Computed values

Task: estimate the r2SCAN+rVV10 result for KSn3Cl7 (C2/m).
Answer: hole eff. mass (2° from [101]) 0.84 m₀, hole effective mass along the b axis 1.5 m₀ and hole eff. mass (13° from [10−1]) 5.0 m₀